MgAl2Te4 in P-42m
functional: GGA-PBEsol
long-wavelength index of refraction (isotropic average): 2.728

CdCs2O2 in #139
functional: GGA-PBEsol
long-wavelength index of refraction (isotropic average): 1.858

zinc molybdenum oxide (ZnMoO4) in #14
functional: GGA-PBEsol
long-wavelength index of refraction (isotropic average): 1.556

CdLiRbS2 in #119
functional: GGA-PBEsol
long-wavelength index of refraction (isotropic average): 2.149